GeZrO4 [Pban], on the lattice of HfZrO4 / DFT (PBE) / nearest-neighbor distance averaged over all atoms 1.917 angstrom / average of the 4 shortest interatomic distances from the Ge site 1.857 angstrom
ZnSn3O4 (zinc tin oxide) [I4mm] / PBE+D3(BJ) / lowest optical phonon frequency at Γ (imaginary shown as negative) 79.84 1/cm
Li2OsFeN6 [R-3], at 16 GPa / DFT (PBE) / V/N 8.7 Å³/atom
Au3Cu3Sn5Bi intermetallic [P3m1] / PET-OMAD-S (machine-learned potential) / V/N 20.8 Å³/atom
ordered In0.25Ga0.5Al0.25P [Pm], uniaxial strain ε = +2% along [001] / DFT (PBE) / V/N 22.4 Å³/atom
ordered Sc0.25In0.5Al0.25N [P-42m] / DFT (PBEsol) / theoretical band gap E_g 1.32 eV
ErHfC4 [Pmmm], +0.5% biaxial strain in the (010) plane / DFT (PBEsol) / longest Hf–neighbour distance in the first coordination sphere 2.393 angstrom / strain along the (010) plane normal -0.265 %
Pb2SnS4 (lead tin sulfide) [Ama2] / DFT (PBE) / lattice constant a 9.945 angstrom / unit cell dimension b 10.46 angstrom / c lattice constant 7.448 angstrom / density 5.673 g/cc / nearest-neighbor distance averaged over all atoms 2.567 angstrom
K2NaMnF6 (potassium sodium manganese fluoride) [I4/mmm], ε_biax = +2.4% in the (001) plane / MACE-MPA-0 (machine-learned potential) / V/N 16.0 Å³/atom
CoFe2 intermetallic [Fmmm], ε_biax = -1% in the (001) plane / DFT (r2SCAN) / electronic density of states near the Fermi level (within about 0.2 eV) 0.423 states/eV per atom / average Fermi velocity 5.416 10⁵ m/s / spin polarization around the Fermi energy -40.06 % / maximum spin magnetic moment on a single atom 2.735 μ_B
Fe2GeN4 [Fd-3m] / DFT (PBE) / electronic density of states near the Fermi level (within about 0.4 eV) 0.398 states/eV per atom / spin polarization around the Fermi energy -72.22 % / maximum spin magnetic moment on a single atom 1.763 μ_B
ordered W0.5Mo0.5Se2, sheet, uniaxial ΔL/L_0 = +0.75% along the in-plane direction orthogonal to a shortest lattice vector / GLLB-SC / theoretical band gap E_g 2.12 eV